| Crystal | Symmetry | Theory | Result |
|---|---|---|---|
| monoclinic InTlCs2I4 | #10 | r2SCAN+rVV10 | Bader volume averaged over Cs sites 41.6 Å^3; Bader volume averaged over Tl sites 35.0 Å^3; Bader volume averaged over In sites 34.2 Å^3; Bader volume averaged over I sites 57.2 Å^3 |
| triclinic C19H20INO3 | #1 | r2SCAN+rVV10 | Bader volume averaged over C sites 10.0 Å^3; Bader volume averaged over H sites 5.7 Å^3; Bader volume averaged over O sites 16.8 Å^3; Bader volume averaged over N sites 10.8 Å^3; Bader volume averaged over I sites 56.4 Å^3 |
| monoclinic Yb2Se3O12 | #14 | r²SCAN | Bader volume averaged over Yb sites 12.5 Å^3; Bader volume averaged over Se sites 8.2 Å^3; Bader volume averaged over O sites 18.1 Å^3 |
| hexagonal AlMgLa3Se7 | #173 | r2SCAN+rVV10 | Bader volume averaged over La sites 21.7 Å^3; Bader volume averaged over Mg sites 5.8 Å^3; Bader volume averaged over Al sites 5.8 Å^3; Bader volume averaged over Se sites 33.3 Å^3 |